1. Y2Cd3Si2 [C2/m], on the lattice of Y2Al3Si2: PBEsol calculated band gap 0.00 eV
2. Zr2AgAuHg4 [Amm2]: HSE06 calculated band gap 0.00 eV